First-principles data

According to DFT-PBEsol, Cu3Ti-type Cu3Sn (+4.5% shear strain between [010] and [100]) has a lowest zone-center optical phonon frequency (negative if imaginary) of 90.31 1/cm.
At the DFT-r2SCAN level, Cs4Au2PSb in Amm2, orthorhombic shows a lowest zone-center optical phonon frequency (negative if imaginary) of 26.91 1/cm, an average high-frequency dielectric constant of 6.271 and a directionally averaged long-wavelength refractive index of 2.504.